DFT (r2SCAN) predicts that a (100)-oriented surface of Ba-Rh-Ir-Sn compound BaRhIrSn2 (P4/nmm) (4.6 Å thick layer) has a density of states within about 0.2 eV of the Fermi level of 0.555 states/eV per atom.
HISS gives Hf3C2 (R-3m) a density of states within about 0.2 eV of the Fermi level of 0.412 states/eV per atom.
DFT (r2SCAN) gives a (100)-oriented surface of Ti-Ir compound TiIr2 (Cmmm) (5.8 Å thick layer) a density of states within about 0.2 eV of the Fermi level of 0.967 states/eV per atom.
optB86b-vdW gives a (010) film of Y2GeAs (about 11 Å thick (on the ordered crystal's own axes), with Sc for the outermost Y) a density of states within about 0.2 eV of the Fermi level of 0.531 states/eV per atom.